| crystal | symmetry | case | experiment | method | result |
|---|---|---|---|---|---|
| PaCl5 | C2/c, No. 15 | (10-1) face | - | r2SCAN+rVV10 | surface energy 0.2 J/m² |
| Nb3Ge2 | P4/mbm, No. 127 | - | - | GGA-PBEsol | phonon-limited resistivity at 300 K 56 μΩ cm |
| TiMoS3 | P21/m, No. 11 | - | - | r²SCAN | volume 17 Å³ per atom |
| orthopyroxene MgGeO3 | - | - | MgGeO3 (ilmenite, R-3): density 4.97 g/cm³ | DFT-LDA | density 4.41 g/cm³; energy above competing phases 42 meV/atom |